Calculations on a (100)-oriented FeRh2Co surface [I-4m2, #119] (7.3 Å film) with BLYP yield a density of states within about 0.2 eV of the Fermi energy of 1.542 states/eV per atom, a spin polarization near the Fermi level of -12.84 % and a maximum spin magnetic moment on a single atom of 3.085 Bohr magnetons.